According to PBEsol ΔSCF on r²SCAN+rVV10 geometries, a surface Si atom (bonded to 3 Co and 3 Si, and to F of the adsorbate; 0.6 Å above the adsorbate-free surface's top heavy atom) beside reacted MoF6 (split into F4Mo (on Co and Si) and 2 × F (on Si)) on uncovered (111) face of CoSi₂ with a terminal silicon–cobalt–silicon trilayer (coverage 0.91 × 10¹⁴ cm⁻²) (remark: its lab check passed, but had no case like this; other products may be lower) has a binding energy of the Si 2p3/2 photoemission line (zero at the Fermi level, calibrated using one measured line) of 100.53 eV and a ΔBE(Si 2p3/2) vs. the substrate peak of 0.96 eV.
At the HSE06 ΔSCF on r²SCAN+rVV10 geometries level, bare α-quartz SiO2(0001), closed by siloxane bridges (remark: its lab check passed, but had no case like this) shows a binding energy E_b of the 2p3/2 level of interior silicon approximately 4 Å deep (with respect to the vacuum level, aligned to one measured peak) of 109.04 eV and a binding energy E_b of the 1s level of interior oxygen approximately 4 Å deep (with respect to the vacuum level, aligned to one measured peak) of 538.30 eV.
At the PBEsol ΔSCF on r²SCAN+rVV10 geometries level, a surface Si atom (bonded to 3 Si, and to C of the adsorbate; 1.5 Å below the adsorbate-free surface's top heavy atom) beside reacted AlMe3 (split into C2H7AlO (with OH from the slab, on O) and CH3 (on Si)) on Si(100)-(2×1), with one OH and one H on each dimer, and every OH on the same side of the row (coverage 0.85 per nm²) (remark: its lab check passed, but had no case like this; other products may be lower) shows a binding energy E_b of the silicon 2p3/2 level with respect to the vacuum level of the surface without adsorbates (calibrated to one measured line) of 103.98 eV and a ΔBE(Si 2p3/2) vs. the substrate peak of 0.27 eV.
According to PBEsol ΔSCF on r²SCAN+rVV10 geometries, a surface Si atom (bonded to 3 N, and to C of the adsorbate; 0.2 Å below the adsorbate-free surface's top heavy atom; one of 3 alike) beside reacted GaMe3 (split into Ga (on N) and 3 × CH3 (on Si)) on bare (0001) β-Si₃N₄ (coverage 0.67 × 10¹⁴ cm⁻²) (remark: its lab check passed, but had no case like this; the surface is metastable, as it has a lower form; other products may be lower) has a binding energy E_b of the silicon 2p3/2 level with respect to the vacuum level of the surface without adsorbates (calibrated to one measured line) of 106.92 eV and a ΔBE(Si 2p3/2) vs. the substrate peak of 0.19 eV.
According to r²SCAN ΔSCF on r²SCAN+rVV10 geometries, a surface Si atom (bonded to 4 Ni and Si, and to Al of the adsorbate; 0.1 Å above the adsorbate-free surface's top heavy atom) beside reacted AlH3(NMe3) (split into C3H11AlN (on Ni and Si) and H (on Si)) on clean (010)-oriented NiSi surface (Pnma convention, b shorter than a and c) (coverage 0.89 × 10¹⁴ cm⁻²) (remark: its lab check passed, but had no case like this; the thin slab distorts; the surface is metastable, as it has a lower form; other products may be lower) has a binding energy of the Si 2p3/2 photoemission line (zero at the Fermi level, calibrated using one measured line) of 98.86 eV, a ΔBE(Si 2p3/2) vs. the substrate peak of -0.71 eV, a Si 2p3/2 CLS in the initial-state approximation, relative to the substrate peak of -0.62 eV and a core-hole screening contribution to the Si 2p3/2 BE shift relative to the substrate signal of -0.09 eV.